Calculations on monoclinic TaV$_{2}$Te$_{6}$ (C2/m, monoclinic) with r²SCAN (remark: With all its spins parallel, the crystal lies 4.1 meV per spin above this order in r2SCAN+rVV10, which is far less than in the model. So its spins don't follow the model, and none of these values can be relied on) yield a Curie Weiss temperature of 279 K and a fastest magnon speed of 36 km/s.
With r²SCAN, we obtain for tetragonal Ni$_{2}$IrPd (P4/mmm, tetragonal) a Curie Weiss temperature of 292 K.
Calculations on orthorhombic ScTiCo$_{2}$Sb$_{2}$ (Pmn2$_{1}$, orthorhombic) with r²SCAN yield a Curie Weiss temperature of 15 K.
Calculations on tetragonal FeCo$_{2}$Al$_{3}$ (P4/mmm, tetragonal) with r²SCAN (remark: The state that began with all its spins parallel has moments of quite other sizes, and lies 19 meV per spin above this order in r2SCAN, which is far more than in the model. So its spins don't follow the model, and none of these values can be relied on) yield a Curie Weiss temperature of 3560 K.
Calculations on Mg3Ti3In2 (Amm2) with r²SCAN yield a Curie Weiss temperature of 522 K.
With r²SCAN, we obtain for tetragonal VTe$_{4}$ (P4/mcc, tetragonal) a Curie Weiss temperature of -229 K.
Calculations on tetragonal CrRh$_{6}$Al (P4/mmm, tetragonal) with r²SCAN yield a Curie Weiss temperature of -127 K.
Calculations on La2CoSn4 (Amm2) with r²SCAN yield a Curie Weiss temperature of -67 K.
Calculations on orthorhombic Ti$_{6}$NbIn$_{5}$ (Cmmm, orthorhombic) with r²SCAN yield a Curie Weiss temperature of -21 K.
Calculations on monoclinic Sc$_{8}$GaSn$_{2}$ (C2/m, monoclinic) with r²SCAN yield a Curie Weiss temperature of 43 K.
Calculations on cubic VCo$_{2}$Cu (Fm$\bar{3}$m, cubic) with r²SCAN yield a Curie Weiss temperature of -361 K.
Calculations on orthorhombic GdTi$_{2}$O$_{5}$ (Pbam, orthorhombic) with r²SCAN yield a Curie Weiss temperature of -8.6 K.
Calculations on orthorhombic Co$_{2}$NiGe$_{2}$ (Pmma, orthorhombic) with r²SCAN yield a Curie Weiss temperature of 71 K.
Calculations on orthorhombic Sc$_{8}$MnAl$_{2}$ (Immm, orthorhombic) with r²SCAN yield a Curie Weiss temperature of 177 K.
Calculations on hilgardite-type Eu$_{2}$B$_{5}$O$_{9}$Cl with r2SCAN+U yield a Curie Weiss temperature of 2.5 K.
Calculations on La4Co2In5 (P2/m) with r²SCAN yield a Curie Weiss temperature of 758 K.
Calculations on strontium nickel ruthenium oxide (Sr2NiRuO6) (I4/m, no. 87) with r²SCAN yield a Curie Weiss temperature of 186 K.
Calculations on tetragonal RhPt$_{2}$ (I4/mmm, tetragonal) with r²SCAN yield a Curie Weiss temperature of 591 K.
Calculations on monoclinic NiCr$_{2}$Se$_{4}$ (C2/m, monoclinic) with r²SCAN yield a Curie Weiss temperature of -31 K.
Calculations on tetragonal CrRu$_{4}$Ga$_{3}$ (I4/mmm, tetragonal) with r²SCAN yield a Curie Weiss temperature of 78 K.
Calculations on CuMnSbO6 (P42nm) with r²SCAN yield a Curie Weiss temperature of -65 K.
With r²SCAN, we obtain for V2Rh3Zn (P4/mmm) a Curie Weiss temperature of 198 K.
With r²SCAN, we obtain for Sc2FeSi2 (Immm) a Curie Weiss temperature of -301 K and a fastest magnon speed of 72 km/s.
Calculations on orthorhombic MnSbS$_{2}$Cl (Pnma, orthorhombic) with r²SCAN yield a Curie Weiss temperature of -131 K.
Calculations on rhombohedral V$_{3}$Ru$_{3}$Si$_{2}$ (R3m, rhombohedral) with r²SCAN yield a Curie Weiss temperature of 234 K, a spin wave stiffness of 864 meV Å² and an exchange stiffness of 3.5 pJ/m.
Calculations on BaYCuCoO5 (P4/nmm) with r²SCAN yield a Curie Weiss temperature of -90 K.
With r²SCAN, we obtain for scandium cobalt nickel carbide (Sc2CoNiC) (P4/mmm, no. 123) a Curie Weiss temperature of 376 K.
With r²SCAN, we obtain for monoclinic GaMoO$_{3}$ (C2/c, monoclinic) a Curie Weiss temperature of -486 K.
With r²SCAN, we obtain for monoclinic FeTa$_{2}$Se$_{4}$ (C2/m, monoclinic) a Curie Weiss temperature of -152 K.
With r2SCAN+U, we obtain for orthorhombic FrEuI$_{3}$ (Cmcm, orthorhombic) a Curie Weiss temperature of -2.6 K.
Calculations on cubic ScHfFeIr (F$\bar{4}$3m, cubic) with r²SCAN yield a Curie Weiss temperature of 1.8 K.
With r²SCAN, we obtain for tetragonal FePdO$_{4}$ (I4$_{1}$md, tetragonal) a Curie Weiss temperature of 302 K.